Simulation summary

Task: estimate the HSE result for BeGePSb [No. 9].
Answer: theoretical minimum direct band gap 1.161 eV, directional harmonic mean hole mass ⟨1/mh*⟩⁻¹ 0.184 m_0, modulus of rigidity (Hill average) 55.15 GPa, isotropic Young's modulus in the Voigt–Reuss–Hill (VRH) scheme 132.5 GPa, polycrystalline Poisson's ratio ν (Hill average) 0.201 and vL (polycrystal) 5.627 km/s

Task: estimate the PBEsol+DMFT result for Co2IrTi3 [No. 164].
Answer: largest paramagnetic-state d-shell local moment at long times 0.785 μB, largest equal-time local magnetic moment of any d shell 1.617 μB and quasi-particle mass in units of the bare band mass 1.864

Task: estimate the r²SCAN result for AuTi [No. 221] (at the lattice parameters of WAu) (remark: doubtful).
Answer: magnetization M 0.54 μB per atom

Q: What does HSE give for CsNiO2 [Cmcm] (spins alternating (110) planes)?
A: The theoretical energy gap is 0.00 eV.